Computed values

formula; space group; case; functional; remark; result
hexagonal lanthanum oxide; -; Ca hopping between interstitial positions, q = +2; HSE06; -; migration barrier (within the (0 0 1) plane) 1.32 eV
α-quartz silica; No. 154; pair made of a substitutional C impurity at the Si site and a substitutional Hf impurity at the Si site; HSE06; "C_Si–Hf_Si(-2) can rearrange into a lower defect; C_Si–Hf_Si(-2) has rearranged away from the named sites; the host may rearrange around C_Si–Hf_Si(-2); C_Si–Hf_Si can rearrange into a lower defect; some electrons of C_Si(-2) may be the host's own; the host may rearrange around C_Si(-2)"; binding energy (positive if they attract) (C_Si(-2) + Hf_Si(0) → C_Si–Hf_Si(-2)) 2.41 eV
monoclinic zirconia; -; pair made of a substitutional Cl impurity at the O site and the Zr vacancy; HSE06; Cl_O–v_Zr can rearrange into a lower defect; "transition level above valence band (-1/-3) 2.01 eV; transition level below conduction band (-1/-3) 3.19 eV"
triclinic CuB2S4O16 (-111); No. 2; a half layer of O termination above 2 O, B, O, a half layer of O and O; r2SCAN; -; surface energy 0.29 J/m²
4H-SiC; P63mc; N on C's site next to P on C's site; r2SCAN; -; binding energy (positive if they attract) (N_C(+1) + P_C(+1) → N_C–P_C(+2)) -0.43 eV
germanium; -; pair made of a substitutional P impurity and a substitutional S impurity; r2SCAN; -; binding energy (positive if they attract) (P_Ge(+1) + S_Ge(0) → P_Ge–S_Ge(+1)) 0.91 eV
bixbyite yttrium oxide; -; pair made of a substitutional F impurity at the O site and a substitutional N impurity at the O site; PBE0; F_O–N_O(+5) may not be converged; transition level above valence band (+5/+3) 1.34 eV
orthorhombic Rb2CrF5 (001); No. 62; Rb termination above F, from the bulk band edges; HSE06; -; ionization potential 6.08 eV
beta-silicon nitride; -; antisite Si on the N sublattice; HSE06; -; "net spin moment (charge +2) 1 μB; net spin moment (charge +1) 0 μB; net spin moment (charge -1) 0 μB"
La2NiPd3Ga2; P3m1; (10-10) surface, ending in 2 Ga over LaNiPd; r2SCAN; -; work function 4.13 eV
bixbyite dysprosium oxide; -; Al interstitial; HSE06; -; emission width at 300 K (hole capture at charge +2) 0.62 eV
orthorhombic Cd4Se3S; No. 31; Cd vacancy, Wyck. 2a, frac. coords. 0 0.16 0, most defect-favoring growth limit; r2SCAN+rVV10 with HSE06 band edges; further charges may be stable; formation energy with Fermi level in mid gap 1.82 eV